Simulation summary

With r2SCAN+D3(BJ), we obtain for C6H6S6 [P21/c] (P = 4.5 GPa) a mean electron effective mass of 1.37 electron masses.

With PET-OMat-S (machine-learned potential), we obtain for In3Ga5P7Sb [Pm] a formation energy of -0.25 eV per atom.